Calculated properties

r2SCAN predicts that AgO8ScSe2 [#12] has a bulk modulus −V(∂P/∂V) of 24.0 GPa. r2SCAN predicts that AlCaGa2 [#63] has an average Bader volume of Ca of 14.0 Å3, an average Bader volume of Ga of 25.2 Å3 and an average Bader volume of Al of 16.1 Å3. r2SCAN gives Fe2IrPt2 [#71] a d ln M/d ln V of 0.62 and a bulk modulus −V(∂P/∂V) of 225 GPa. HSE06 gives Na2O10Te2U [#12] a calculated electronic band gap of 3.94 eV. r2SCAN predicts that Ca2Cu3Ga4Rh [#115] has a 3d-projected local density of states at the Fermi level per eV per calcium atom of 0.37, a 4d-projected local density of states at the Fermi level per eV per rhodium atom of 0.51, a 3d-projected local density of states at the Fermi level per eV per copper atom of 0.11, a 4s-projected local density of states at the Fermi level per eV per gallium atom of 0.035 and a 4p-projected local density of states at the Fermi level per eV per gallium atom of 0.46. r2SCAN predicts that Al4CaPd2Y [#38] has a plasma energy ħω_p of 4.23 eV, a root-mean-square Fermi velocity of 5.38 ×10⁵ m/s, a ρ_0 × λ of 15.8 ×10⁻¹⁶ Ω m², a lowest plasma frequency ω_p of 3.82 eV, a plasma frequency along the direction where it is highest of 4.83 eV and a product of resistivity and electron mean free path along the most favourable axis of 12.7 ×10⁻¹⁶ Ω m². r2SCAN gives NaZrS2 [R-3m] a nearest-neighbour Zr–S distance of 2.62 Å and a nearest-neighbour Na–S distance of 2.82 Å. r2SCAN predicts that ordered K1.5Na0.5WO4 [#15] has an E_form of -2.36 eV per atom. r2SCAN+rVV10 gives C34H28S2 [P-1] an E_form of 0.01 eV per atom. r2SCAN predicts that LaNb6Sn5 [#166] (remark: metallic, and in good metals electrons carry most of the heat) has a B/G of 1.86, a longitudinal speed of sound of 5.18 km s⁻¹, a transverse acoustic velocity of 2.90 km s⁻¹, a Debye-averaged speed of sound of 3.22 km s⁻¹, a T_D of 346 K and a minimum phonon thermal conductivity of 0.79 W/mK. r2SCAN gives Zr3Mo4 [I4/mmm] a V/N of 18.4 Å^3/atom. r2SCAN+rVV10 shifted to the HSE06 gap predicts that Br4Y [#12] has a RI (long-wavelength limit) of 1.75, a high-frequency dielectric constant of 3.07, a RI at 589 nm of 1.79, a Δn (long-wavelength limit) of 0.145, a birefringence (λ = 589 nm) of 0.168 and a reciprocal dispersive power of 25. r2SCAN predicts that Co5RhTi6 [#71] has a density of states at the Fermi level of 0.64 per eV per atom. r2SCAN predicts that YIr2Ge2 [P4/nmm] has a perceptual lightness L* of 76, a CIELAB a* of 0.00, a colour coordinate b* of 6 and a chroma C* of 6. r2SCAN gives Rh4Sc2ZnZr [#166] a V/N of 16.0 Å^3/atom. HSE06 predicts that CFeK2O7P [#11] has a max abs(m) in Fe atomic spheres of 4.03 μB.